Simulation summary

## gaseous Cu(PF3), name: (trifluorophosphine)copper
binary-encounter-Bethe (BEB) theory on G0W0 levels//ωB97X-D3(BJ) results
remark: not checked against measurements
total ionisation cross section σ_ion for 8 eV electrons: 0.447 Å²
total ionisation cross section σ_ion for 10 eV electrons: 0.934 Å²
total ionisation cross section σ_ion for 12 eV electrons: 1.56 Å²
total ionisation cross section σ_ion for 15 eV electrons: 2.39 Å²
total ionisation cross section σ_ion for 20 eV electrons: 3.76 Å²
total ionisation cross section σ_ion for 30 eV electrons: 6.42 Å²

## gaseous Y(NH2)(NMe2)2, name: amidobis(dimethylamido)yttrium
binary-encounter-Bethe (BEB) theory on Hartree-Fock orbitals with an ωB97M-V threshold results
remark: not checked against measurements
total ionisation cross section σ_ion for 8 eV electrons: 0.102 Å²
total ionisation cross section σ_ion for 10 eV electrons: 0.795 Å²
total ionisation cross section σ_ion for 12 eV electrons: 1.90 Å²
total ionisation cross section σ_ion for 15 eV electrons: 4.08 Å²
total ionisation cross section σ_ion for 20 eV electrons: 8.88 Å²
total ionisation cross section σ_ion for 30 eV electrons: 15.8 Å²

## gaseous BMe(OEt), name: ethoxo(methyl)boron
binary-encounter-Bethe (BEB) theory on G0W0 levels//ωB97X-D3(BJ) results
remark: not checked against measurements
total ionisation cross section σ_ion for 8 eV electrons: 0.0681 Å²
total ionisation cross section σ_ion for 10 eV electrons: 0.346 Å²
total ionisation cross section σ_ion for 12 eV electrons: 0.601 Å²
total ionisation cross section σ_ion for 15 eV electrons: 1.60 Å²
total ionisation cross section σ_ion for 20 eV electrons: 4.35 Å²
total ionisation cross section σ_ion for 30 eV electrons: 8.48 Å²

## gaseous Ru(chd), name: (1,3-cyclohexadiene)ruthenium
binary-encounter-Bethe (BEB) theory on Hartree-Fock orbitals with an ωB97M-V threshold results
remark: not checked against measurements
total ionisation cross section σ_ion for 8 eV electrons: 0.456 Å²

## gaseous Co(SiH3)(CO)3, name: tricarbonyl(silyl)cobalt
binary-encounter-Bethe (BEB) theory on Hartree-Fock orbitals with an ωB97M-V threshold results
remark: not checked against measurements; its ionization threshold is unsure
total ionisation cross section σ_ion for 8 eV electrons: 0.00577 Å²
total ionisation cross section σ_ion for 10 eV electrons: 0.327 Å²

## gaseous Ir(MeCp), name: (methylcyclopentadienyl)iridium
binary-encounter-Bethe (BEB) theory on G0W0 levels//ωB97X-D3(BJ) results
remark: not checked against measurements
total ionisation cross section σ_ion for 8 eV electrons: 0.676 Å²
total ionisation cross section σ_ion for 10 eV electrons: 2.32 Å²
total ionisation cross section σ_ion for 12 eV electrons: 4.21 Å²
total ionisation cross section σ_ion for 15 eV electrons: 7.20 Å²
total ionisation cross section σ_ion for 20 eV electrons: 12.3 Å²
total ionisation cross section σ_ion for 30 eV electrons: 19.0 Å²

## gaseous AlMe(SH), name: methyl(sulfanyl)aluminium
binary-encounter-Bethe (BEB) theory on G0W0 levels//ωB97X-D3(BJ) results
remark: not checked against measurements
total ionisation cross section σ_ion for 8 eV electrons: 0.0294 Å²
total ionisation cross section σ_ion for 10 eV electrons: 0.408 Å²
total ionisation cross section σ_ion for 12 eV electrons: 1.28 Å²
total ionisation cross section σ_ion for 15 eV electrons: 2.95 Å²
total ionisation cross section σ_ion for 20 eV electrons: 5.81 Å²
total ionisation cross section σ_ion for 30 eV electrons: 9.20 Å²

## gaseous MgCp2(NH3), name: amminebis(cyclopentadienyl)magnesium
binary-encounter-Bethe (BEB) theory on Hartree-Fock orbitals with an ωB97M-V threshold results
remark: not checked against measurements
total ionisation cross section σ_ion for 8 eV electrons: 0.200 Å²
total ionisation cross section σ_ion for 10 eV electrons: 1.96 Å²
total ionisation cross section σ_ion for 12 eV electrons: 3.79 Å²
total ionisation cross section σ_ion for 15 eV electrons: 6.56 Å²
total ionisation cross section σ_ion for 20 eV electrons: 12.2 Å²
total ionisation cross section σ_ion for 30 eV electrons: 20.5 Å²

## gaseous OsI, name: osmium monoiodide
binary-encounter-Bethe (BEB) theory on G0W0 levels//ωB97X-D3(BJ) results
remark: not checked against measurements
total ionisation cross section σ_ion for 8 eV electrons: 0.0811 Å²
total ionisation cross section σ_ion for 10 eV electrons: 0.878 Å²
total ionisation cross section σ_ion for 12 eV electrons: 2.48 Å²
total ionisation cross section σ_ion for 15 eV electrons: 5.05 Å²
total ionisation cross section σ_ion for 20 eV electrons: 8.13 Å²
total ionisation cross section σ_ion for 30 eV electrons: 11.5 Å²

## gaseous W(OH)2, name: dihydroxotungsten
binary-encounter-Bethe (BEB) theory on G0W0 levels//ωB97X-D3(BJ) results
remark: not checked against measurements; a ground state's spin is unsure
total ionisation cross section σ_ion for 8 eV electrons: 0.339 Å²
total ionisation cross section σ_ion for 10 eV electrons: 1.39 Å²
total ionisation cross section σ_ion for 12 eV electrons: 2.33 Å²
total ionisation cross section σ_ion for 15 eV electrons: 3.78 Å²
total ionisation cross section σ_ion for 20 eV electrons: 5.95 Å²
total ionisation cross section σ_ion for 30 eV electrons: 8.62 Å²

## gaseous Mo(cod)(CO), name: carbonyl(1,5-cyclooctadiene)molybdenum
binary-encounter-Bethe (BEB) theory on G0W0 levels//ωB97X-D3(BJ) results
remark: not checked against measurements
total ionisation cross section σ_ion for 8 eV electrons: 0.775 Å²
total ionisation cross section σ_ion for 10 eV electrons: 2.38 Å²
total ionisation cross section σ_ion for 12 eV electrons: 4.32 Å²
total ionisation cross section σ_ion for 15 eV electrons: 8.12 Å²
total ionisation cross section σ_ion for 20 eV electrons: 15.1 Å²
total ionisation cross section σ_ion for 30 eV electrons: 24.7 Å²

## gaseous ZrCp(NMe2), name: (cyclopentadienyl)(dimethylamido)zirconium
binary-encounter-Bethe (BEB) theory on G0W0 levels//ωB97X-D3(BJ) results
remark: not checked against measurements
total ionisation cross section σ_ion for 8 eV electrons: 1.27 Å²
total ionisation cross section σ_ion for 10 eV electrons: 2.97 Å²
total ionisation cross section σ_ion for 12 eV electrons: 4.87 Å²
total ionisation cross section σ_ion for 15 eV electrons: 8.06 Å²
total ionisation cross section σ_ion for 20 eV electrons: 13.8 Å²
total ionisation cross section σ_ion for 30 eV electrons: 21.5 Å²